First-principles data

formula & system & functional & remark & result \\
\hline
Ag4Cu5 & (001) film, about 12 Å thick ({531} on the underlying cubic axes), with Rh for the outermost Ag & HSE03 & - & work function 4.4 eV \\
Cr2Rh5 & (001) film, about 10 Å thick ({11-23} on the underlying hexagonal axes), with Ir for the outermost Rh & r2SCAN & doubtful & density of states within about 0.2 eV of the Fermi level 1.011 states/eV per atom; spin polarisation near the Fermi level 31.19 %; largest spin moment on one atom 3.309 μB \\